First-principles data

Ni₂Pd₂Bi₃Sb in Pmm2 by r²SCAN → mass density 10.94 g/cm³, energy relative to competing phases 45 meV per atom, cohesive energy of the solid 3.54 eV/atom, density of states at the Fermi level 0.47 per eV per atom